Computed values

compound; symmetry; theory; result; experiment
CoFeP2; P21/m; DFT-r2SCAN; net magnetic moment μ 0.00 μ_B/atom; -
Si2BP; I-42d; DFT-r2SCAN; "mass density 2.68 g/cm^3; decomposition energy ΔEd (compound minus competing phases) 36 meV atom⁻¹; cohesive energy 4.93 eV atom⁻¹"; -
C9Si7; P3m1; DFT-HSE06; calculated direct band gap 2.74 eV; -
Nd3O14PbSn3Ta; P3121; DFT-r2SCAN; "shear modulus G 89 GPa; elastic modulus (E) 229 GPa"; -
O11Ta4Tl2; C2/c; DFT-r2SCAN; formation enthalpy -2.73 eV atom⁻¹; -
HfO8TiZr2; P-1; DFT-r2SCAN; formation enthalpy -3.60 eV atom⁻¹; -
ε-O5PV; Cc; DFT-r2SCAN; formation enthalpy -2.43 eV atom⁻¹; O5PV (phase not stated): formation enthalpy -1658.5 kJ/mol (298 K)
(10-14) H3Ta2 surface; R-3c; DFT-r2SCAN; surface formation energy 0.77 J/m2; -